Calculated properties

crystal, functional, nitrogen-silicon distance in the activated complex (bond being broken) [Å], magnitude of the TS imaginary frequency with the slab atoms held fixed [1/cm], "Q_ads^TS (Bader, net) [e]", "ZPE correction to Ea,fwd [eV]"
splitting of SiH2N(CH3)2* into N(CH3)2* and SiH2* on the tetragonal MoSi2(112) surface with silicon as the outermost layer, rev-vdW-DF2, 2.41, 86, -0.45, -0.04